r2SCAN meta-GGA gives ReRh2Ir (No. 194) a net magnetic moment μ of 0.00 μB per atom.
r2SCAN meta-GGA predicts that KLiNb2O4 (No. 164) has a net magnetic moment μ of 0.00 μB per atom.
r2SCAN meta-GGA predicts that orthorhombic lithium titanium oxyphosphate has a net magnetic moment μ of 0.00 μB per atom.
r²SCAN+rVV10 predicts that tetragonal lanthanum oxide fluoride has a net magnetic moment μ of 0.00 μB per atom.
r²SCAN+rVV10 gives tetragonal bismuth(III) oxybromide (No. 129) a net magnetic moment μ of 0.00 μB per atom.
DFT (PBEsol) gives CaAl2Si2 (No. 164) a net magnetic moment μ of 0.00 μB per atom.
r²SCAN+rVV10 gives Tl5TeI3 (No. 1) a net magnetic moment μ of 0.00 μB per atom.
DFT (PBE) predicts that Pa3Sb (No. 221) has a net magnetic moment μ of 0.00 μB per atom.
r²SCAN+rVV10 gives Ba3Ga3SiH (Imm2) a net magnetic moment μ of 0.02 μB per atom.
r2SCAN meta-GGA predicts that Rb4HfO4 (No. 2) has a net magnetic moment μ of 0.00 μB per atom.
vdW-DF3-opt2 gives Bi2HgTe4 (No. 166) a net magnetic moment μ of 0.00 μB per atom.
DFT (PBE) gives AcIr3In2 (No. 191) a net magnetic moment μ of 0.00 μB per atom.
DFT (PBEsol) predicts that NaCl-type praseodymium monophosphide (remark: 4f moments left out) has a net magnetic moment μ of 0.00 μB per atom.
r2SCAN meta-GGA predicts that BaHo2BeO5 (No. 127) (remark: 4f moments left out) has a net magnetic moment μ of 0.00 μB per atom.
r2SCAN meta-GGA gives Ba3Sc2O5I2 (No. 139) a net magnetic moment μ of 0.00 μB per atom.
r2SCAN meta-GGA predicts that Ag (metallic silver) (No. 225) has a net magnetic moment μ of 0.00 μB per atom.
DFT (PBE) predicts that AcO (No. 225) has a net magnetic moment μ of 0.00 μB per atom.
r²SCAN+rVV10 predicts that AlSbO4 (aluminium antimonate) (No. 155) has a net magnetic moment μ of 0.00 μB per atom.
r2SCAN meta-GGA predicts that SrLuPt2 (No. 221) has a net magnetic moment μ of 0.00 μB per atom.
r2SCAN meta-GGA predicts that RbLiIn2O4 (R-3m) has a net magnetic moment μ of 0.00 μB per atom.
r²SCAN+rVV10 gives CsRb2BN2 (No. 63) a net magnetic moment μ of 0.00 μB per atom.
r2SCAN meta-GGA gives IrSi2 (No. 123) a net magnetic moment μ of 0.15 μB per atom.
r2SCAN meta-GGA gives Gd2Ni (No. 166) a net magnetic moment μ of 0.00 μB per atom.
r2SCAN meta-GGA predicts that La3Co4Ge2Si2 (No. 71) has a net magnetic moment μ of 0.04 μB per atom.
r2SCAN meta-GGA predicts that LiMg2AlSe4 (Pc) has a net magnetic moment μ of 0.00 μB per atom.
r2SCAN meta-GGA predicts that Ti2C (dititanium carbide) (No. 227) has a net magnetic moment μ of 0.00 μB per atom.
r2SCAN meta-GGA predicts that CdZnP2O7 (C2) has a net magnetic moment μ of 0.00 μB per atom.
r2SCAN meta-GGA gives Rb2KLaF6 (P21/c) a net magnetic moment μ of 0.00 μB per atom.
r2SCAN meta-GGA gives CaMgF4 (No. 15) a net magnetic moment μ of 0.00 μB per atom.
r²SCANh predicts that CrVO4-type indium orthophosphate (No. 63) has a net magnetic moment μ of 0.00 μB per atom.
r2SCAN meta-GGA gives RbSbF6 (rubidium hexafluoroantimonate) (No. 148) a net magnetic moment μ of 0.00 μB per atom.
r2SCAN meta-GGA gives ThIr2Al3 (P6/mmm) a net magnetic moment μ of 0.00 μB per atom.